Computed values

Task: estimate the band alignment in G0W0 (on r2SCAN's bands) result for the (1 0 1) face of Zn2GeSe4 [I-42m].
Answer: ionisation energy of the most stable surface (G₀W₀) 7.00 eV and EA (G0W0) 4.11 eV

Task: estimate the G₀W₀@r2SCAN, with the vacuum from r2SCAN result for the (10-10) face of Al3BC3 [P6_3/mmc].
Answer: ionisation energy of the most stable surface (G₀W₀) 5.71 eV and EA (G0W0) 2.63 eV

Task: estimate the band alignment in G0W0 (on r2SCAN's bands) result for the (1 0 0) face of tetragonal lead titanium oxide.
Answer: ionisation energy of the most stable surface (G₀W₀) 6.11 eV and EA (G0W0) 2.75 eV
When PbTiO3 (P4mm) is measured, the ionisation energy is 6.9 eV (valence band maximum relative to vacuum).